First-principles data

Q: What does HSE06 on r2SCAN geometries give for an In atom (neighbours O at 2.10, 2.10, 2.11, 2.19 and 2.20 Å; nearest metal In at 3.15 Å; 2.34 Å from the defect) at an O vacancy (charge +1; the missing O was bonded to 1 In, 2 Ga and 1 Zn; nearest metals Ga at 1.9 Å, Ga at 2.1 Å, In at 2.3 Å, Zn at 2.5 Å and Ga at 2.9 Å) in low-density amorphous InGaZnO4 (4.75 g/cm³) (remark: not checked against measurements; a learned potential made the glass; this method's Ga and In couplings were 30 to 70% too small in two measured radicals; the isotropic part lacks core polarization; this form is never the stable one in HSE06)?
A: The isotropic hyperfine constant A_iso of ¹¹⁵In is 202 MHz, the A_min(¹¹⁵In) (hyperfine principal value of smallest magnitude) is 196 MHz, the principal ¹¹⁵In hyperfine coupling constant of intermediate magnitude is 197 MHz and the largest-magnitude eigenvalue of the In-115 hyperfine matrix is 213 MHz.